{"compound": "α-Al2O3", "space_group": "R-3c", "system": "Co at the Al position (Co_Al), charge -2, spin 1, about C3 symmetry, nucleus: Al with 6 O at 1.80 to 2.08 Å, 2.72 Å from the atom with the most spin, mean of 3 alike", "method": "HSE06", "remark": "the isotropic part lacks core polarization", "²⁷Al isotropic hyperfine coupling constant [MHz]": -0.96, "²⁷Al anisotropic hyperfine constant b (A∥ = a + 2b) [MHz]": 0.92}